GGA-PBEsol gives As2B3BiGaSb (space group Cm) an enthalpy of formation of 0.4 eV per atom.
r²SCAN gives CoNi2Pd (space group R-3m) an enthalpy of formation of 0.1 eV per atom.
LDA predicts that AlMgNi2 (space group P4/mmm) has an enthalpy of formation of -0.5 eV per atom.
GGA-PBEsol predicts that ordered Cs2HgP0.5As0.5 (space group P-6m2) has a V/N of 38 Å^3/atom.
r²SCAN gives SrMgAgBi (space group F-43m) (remark: doubtful) a N(E) within ~0.2 eV of EF of 0.102 states/eV per atom.
r²SCAN predicts that Cd5MgS4SeTe (space group Pm) has an enthalpy of formation of -0.9 eV per atom.
GGA-PBEsol predicts that Co2GeIrSi2 (space group P4mm) has a N(E) within ~0.2 eV of EF of 0.676 states/eV per atom.
MACE-MPA-0 (machine-learned potential) predicts that BaCsN3O6 (space group R3) has a lowest zone-center optical phonon frequency (negative if imaginary) of 50.89 1/cm.
In experiments on unstrained CNi3 (R-3c), a = 4.553, c = 12.92 Å. In experiments on unstrained CNi3 (trigonal, R-3c), the density is 7.957 g/cm³. r²SCAN predicts that CNi3 (space group R-3c) (+1% strain applied along the [11-20] axis) has a lattice parameter along the a axis of 4.547 Å, a lattice parameter c of 12.78 Å, a mass density of 8.129 g cm⁻³, a mean nearest-neighbour distance of 1.866 Å, a distance from nickel to the closest atom in its first coordination shell of 1.866 Å and a distance from nickel to the furthest atom in its first coordination sphere of 1.872 Å.
AM05 predicts that TiNbMoCu (space group F-43m) (+1% biaxial strain in the (001) plane) has a calculated energy gap of 0.0 eV.
AM05 gives AgBr6GeTl (space group P312) an enthalpy of formation of -0.5 eV per atom.
HSE predicts that Hg3SSe2 (space group C2/c) has a calculated Eg (direct) of 2.380 eV and a direction-averaged hole mass mh (harmonic mean) of 0.811 mₑ.
HISS gives Hf6N2O (space group P-31m) (under 5 GPa) a V/N of 15 Å^3/atom.
PET-OMAD-S (machine-learned potential) predicts that ordered Ge0.25Si0.75 (space group P2/m) has a V/N of 21 Å^3/atom.
r²SCAN predicts that Al2AsB2N2Sb (space group Cm) (in the unit cell of Ga2B2N2SbAs) has a calculated energy gap of 0.0 eV.
GGA-PBEsol gives CMo2N2Nb (space group Amm2) a lowest zone-center optical phonon frequency (negative if imaginary) of 183.5 1/cm, an electron-phonon coupling strength λ of 0.299 and a conduction-electron mean free path at 300 K of 10.28 nm.